formula & system & method & remark & Bader charge of the attacked Se [e] & Bader charge of the leaving Se [e] & Bader charge of the molecule's attacking H [e] & Bader charge of the transferred H [e] \\
\hline
amorphous GeSe2 & reaction Se-Se + H2 → Se-H + H-Se of one molecule with one Se-Se bond, at one 2.35 Å bond picked as typical, with the attacked Se bonded to 1 Se and 1 Ge, and the leaving Se to 1 Se and 1 Ge at an angle of 94° to the bond, with the molecule beside it, before it reacts & r²SCAN+rVV10 & a learned potential made the glass & -0.22 & -0.21 & 0.01 & -0.03 \\